At the DFT-PBEsol level, a Mn-for-Ti substitution in D019 Ti3In (sublattice concentration 1/18) shows a density of states N(E) averaged over approximately EF ± 0.4 eV of 1.246 states/eV per atom, a spin polarization near the Fermi level of 3.23 %, a total magnetic moment per cell of 1.862 μ_B and a largest on-site spin moment of 2.690 μ_B.
According to SOGGA, rock-salt lutetium monosulfide in Fm-3m has a density of states N(E) averaged over approximately EF ± 0.4 eV of 0.372 states/eV per atom.